Crystal	Space group	Case	Functional	Result
rhombohedral In₄Bi₃SbS₈	R3̄m	-	PBEsol	heat of formation -0.4 eV per atom
(100) monoclinic Fe₂Co₂Al₇ surface	C2/m	thickness t = 8.9 Å	r²SCAN	average nearest-neighbour interatomic distance 2.423 Å; separation of the film's two opposite outermost atomic planes 8.014 Å; minimum nearest-neighbour distance 2.359 Å
orthorhombic Pt₆Ni₅P	Immm	-	MACE-MPA-0 (machine-learned potential)	volume 13 Å^3/atom
LaPd3Ge	Imma	-	HSE06	theoretical Eg 0.0 eV